isolated system of one neutral iron atom and one neutral rubidium atom, lowest electronic state found, spin-unrestricted | scalar-relativistic r²SCAN | net number of unpaired spins (1.2 Å apart) 1 | net number of unpaired spins (1.3 Å apart) 1 | net number of unpaired spins (1.4 Å apart) 1 | net number of unpaired spins (1.5 Å apart) 1 | net number of unpaired spins (1.6 Å apart) 1 | net number of unpaired spins (1.8 Å apart) 3